Computed values

Formula; Case; Method; Remark; Quadrupole coupling C_Q of ¹⁷O [MHz]
amorphous-phase InGaZnO4; "O atom (bonded to 2 In and 1 Ga; 2.48 Å from the defect) at interstitial H (charge -1; as H on metal; nearest metals In at 1.7 Å, Ga at 1.9 Å, Ga at 2.9 Å, In at 3.4 Å and In at 3.5 Å)"; HSE06 on r²SCAN geometries; "such values missed their lab check; a learned potential made the glass; usually not the lowest form at this charge"; 5.90